Simulation summary

H5AsP2O10 in P-1 / rev-vdW-DF2 / mixing energy relative to H₅As₃O₁₀ and H₅P₃O₁₀ in the P-1 structure -49.55 meV atom⁻¹